r²SCAN+U shifted to the HSE06 gap gives ULi2F5 (Pmmn) a direct absorption onset at α = 1 μm⁻¹ of 3.20 eV, a calculated excess of the optical onset over the energy gap of 0.40 eV, a direct absorption onset at α = 10 μm⁻¹ of 3.73 eV, an absorption coefficient at 589 nm from direct transitions of 0.00 per μm and a maximum theoretical PV efficiency for a 0.5-micrometer-thick absorber (direct absorption only) of 3.2 %.

r²SCAN shifted to the HSE06 gap gives BaRh2P4O14 (P-1) a direct absorption onset at α = 1 μm⁻¹ of 3.86 eV, a calculated excess of the optical onset over the energy gap of 0.10 eV, a direct absorption onset at α = 10 μm⁻¹ of 4.20 eV, an absorption coefficient at 589 nm from direct transitions of 0.00 per μm and a maximum theoretical PV efficiency for a 0.5-micrometer-thick absorber (direct absorption only) of 0.1 %.